Computed values

InGaZnO$_4$ in the amorphous phase, O atom (bonded to 1 In, 1 Ga and 1 Zn; to 1 In, 1 Ga and 2 Zn without the defect; 2.42 Å from the defect) at an O vacancy holding one H (charge +1; as H on metal; the missing O was bonded to 3 In and 1 Ga; nearest metals In at 2.2 Å, Ga at 2.3 Å, In at 2.3 Å, In at 2.7 Å and Ga at 3.6 Å)
functional: DFT (r2SCAN)
remark: such values missed their lab check; a learned potential made the glass
¹⁷O C_Q: 5.33 MHz
quadrupolar asymmetry: 0.53